Crystal	Symmetry	Theory	Heat of formation [eV atom⁻¹]
In3GaAl4N2P6	Cm	MACE-MPA-0 (machine-learned potential)	-0.3